The (101) surface plane of Ba₂Pd₃PtTl₂In₂ (space group Pm) was studied in r2SCAN, where its surface energy equals 0.73 J/m².
The (101) surface plane of Bi₂₃MoAs₈Te₂₄ (space group P1) was studied in r2SCAN+rVV10 (remark: perhaps lowered by a distortion), where its surface energy equals 0.33 J/m².
Within r2SCAN, the (101̄4) surface plane of KScSe₂ (potassium scandium selenide) (space group R3̄m) is found to have a surface energy of 0.33 J/m².
The (11-20) surface of YSi2 (space group P6/mmm) was studied in LDA, where its surface energy equals 0.82 J/m².
The (001) surface plane of Li₄Zr₉N₁₂ (lithium zirconium nitride) (space group C2/m) was studied in r2SCAN, where its surface energy equals 0.65 J/m².
Within r2SCAN, the (101) surface of K3Au2In5 (space group Ibam) is found to have a surface energy of 0.34 J/m².
Within r2SCAN+rVV10, the (311) surface plane of Lu₂HfSnS₆ (lutetium hafnium tin sulfide) (space group Fdd2) is found to have a surface energy of 0.65 J/m².
Within r2SCAN+rVV10, the (001) surface plane of InSn₂Te₂Br (space group P2₁/m) is found to have a surface energy of 0.26 J/m².
Within r2SCAN, the (112) surface plane of ScMg₂Si₂ (scandium magnesium silicide) (space group P4/mbm) is found to have a surface energy of 1.03 J/m².
The (001) surface plane of Nb-Ga-Al compound NbGa₂Al (space group I4/mmm) was studied in r2SCAN, where its surface energy equals 1.85 J/m².
The (011̄2) surface plane of BeB₃₁ON₃₁ (space group R3m) was studied in r2SCAN, where its surface energy equals 2.83 J/m².
Within r2SCAN, the (010) surface of ZrTiO4 (space group P2) is found to have a surface energy of 1.11 J/m².